Simulation summary

crystal	space group	case	method	remark	result
Al4IrLa	Pmma, no. 51	-	r²SCAN	-	Ir quadrupolar coupling constant CQ (absolute value) 227 MHz; highest nuclear quadrupole resonance frequency of iridium 113 MHz
PtNi	I4/mmm, no. 139	-	r2SCAN with spin–orbit coupling	-	magnetic anisotropy energy density 0.36 MJ/m³; magneto-crystalline anisotropy energy E_MCA 0.059 meV per magnetic atom
Au2Cu3La2	C2/m, no. 12	-	r²SCAN	-	Au quadrupolar coupling constant CQ (absolute value) 336 MHz; highest nuclear quadrupole resonance frequency of gold 179 MHz
Li3AlN2	Ia-3	interstitial Al	r2SCAN with HSE06 band edges	further charges may be stable	trap level Et − Ev (+3/+2) 3.26 eV; trap depth Ec − Et (+3/+2) 0.89 eV
RhNiLiO4	Imma, no. 74	-	HSE06	-	calculated energy gap 0.76 eV
K2OsN3O5Cl3	P21/m, no. 11	-	r²SCAN	-	electric field gradient Vzz at Os -4.85 ×10²¹ V/m²; asymmetry parameter of the electric field gradient at Os 0.00; Os quadrupolar coupling constant CQ (absolute value) 101 MHz; highest nuclear quadrupole resonance frequency of osmium 50.5 MHz
Mn3Cr	P4/mmm, no. 123	-	r2SCAN with spin–orbit coupling	-	magnetic anisotropy energy density -0.13 MJ/m³; magneto-crystalline anisotropy energy E_MCA -0.012 meV per magnetic atom
MgGeAs2 (001) [I-42d] on an AlInAs2 (001) [P-4m2] [zincblende (100)] substrate	-	-	HSE06	not checked against measurements	barrier height for holes going from the film to the substrate 0.01 eV; barrier height for electrons going from the substrate to the film 0.12 eV
Ga5IrSc2	I4/mmm, no. 139	-	r²SCAN	-	electric field gradient Vzz at Ir 3.34 ×10²¹ V/m²; asymmetry parameter of the electric field gradient at Ir 0.00
MoVCrO7	P-1, no. 2	at 600 K	r2SCAN+U	-	four-phonon percentage of the total scattering rate of heat-carrying phonons 18; Wigner coherence term as a percentage of total κL 31
Pd3IrSr2As4	P-4m2, no. 115	193Ir Mössbauer spectrum	r²SCAN	-	Ir quadrupole splitting -0.85 mm/s; electric field gradient Vzz at Ir -5.52 ×10²¹ V/m²; asymmetry parameter of the electric field gradient at Ir 0.00
Te2O5 (001) [P21]/TiO2 (101) [I41/amd]	-	-	r2SCAN+rVV10	-	interface dipole barrier -0.55 eV
glassy Ti33.33O66.67	-	Pt in an interstitial position	HSE06	this method failed its lab check; a learned potential made the glass	standard deviation of the (+4/+3) charge transition level above the VBM across sites 0.51 eV; standard deviation of the (+4/+2) charge transition level above the VBM across sites 0.27 eV
FePtAl	Cmcm	-	r2SCAN with spin–orbit coupling	-	orbital moment μL of Fe for b-axis magnetisation 0.056 Bohr magnetons; Fe orbital moment for magnetization along the a axis 0.056 Bohr magnetons; Al orbital moment for magnetization along the a axis -0.006 Bohr magnetons
lithium zinc bromide	Pnma, no. 62	neutral Zn-site vacancy, Zn-rich	r²SCAN	-	defect formation enthalpy ΔHf 4.47 eV
IrY2LiO6	P21/c, no. 14	193Ir Mössbauer spectrum	r²SCAN	-	Ir quadrupole splitting 3.84 mm/s; electric field gradient Vzz at Ir 24.6 ×10²¹ V/m²; asymmetry parameter of the electric field gradient at Ir 0.27